Calculated properties

L12 TaIr3 (space group No. 221), substitutional Rh impurity at the Ir site, 1 in 24 by DFT-PBEsol => average DOS within approximately ±0.4 eV of the Fermi level 0.415 states/eV per atom
Co4 Fe1 Zr1 (space group No. 216), substitutional Al impurity at the Fe site, 1 in 4 by DFT-r2SCAN => average DOS within approximately ±0.4 eV of the Fermi level 0.908 states/eV per atom, spin polarisation of the electronic states near the Fermi level -55.15 %, total spin magnetic moment of the cell 31.74 Bohr magnetons, largest single-site spin moment (m_max) 3.103 Bohr magnetons
Al23 Mn12 Tl1 (space group No. 38) by DFT (LDA) (remark: not the ground state) => average DOS within approximately ±0.4 eV of the Fermi level 0.529 states/eV per atom, spin polarisation of the electronic states near the Fermi level -35.57 %, largest single-site spin moment (m_max) 2.484 Bohr magnetons
Al5 As1 Ga3 N7 (space group No. 8), neutral Li interstitial defect, 32-atom cell by v2-sregTM (remark: doubtful: the cell may not be fully relaxed) => average DOS within approximately ±0.4 eV of the Fermi level 0.101 states/eV per atom